DFT results

compound & space group & case & method & mean outward relaxation of the nearest neighbours around the defect [Å] & maximum displacement of a host atom from its unrelaxed position [Å] \\
\hline
TiN & #139 & neutral N vacancy, +3% biaxial strain in the (001) plane, 32-atom supercell & GGA-PBE & 0.117 & 0.134 \\
ordered Hf0.25Zr0.5Ti0.25O2 & #111 & neutral Zr vacancy, 24-atom simulation cell & GGA-PBE & 0.216 & 0.278 \\